Calculations on an O atom (of a hydroxyl; neighbours In at 2.10 Å (which has 6 O), In at 2.14 Å (5 O); H at 0.995 Å; 1.0 Å from the defect) at interstitial H (charge +1; as a hydroxyl; nearest metals Zn at 2.6 Å, In at 2.6 Å, Ga at 2.6 Å, In at 2.7 Å and Zn at 2.8 Å) in amorphous form of InGaZnO4 (broadening of 1 eV, energy axis shifted so the ZnO peak matches experiment) with r²SCAN with a full core hole (remark: such values missed their lab check; a learned potential made the glass; includes a lasting rearrangement of the glass) yield an onset energy of the oxygen K-edge NEXAFS spectrum at the 0.25 Mb level of 532.71 eV, a spectral centroid E_c of the oxygen K-edge absorption in the range 528 to 548 eV of 539.57 eV, an oxygen K-edge absorption peak energy (1st of 2 peaks) of 539.3 eV and an energy of the 2nd of 2 maxima in the oxygen K-edge X-ray absorption spectrum of 547.1 eV.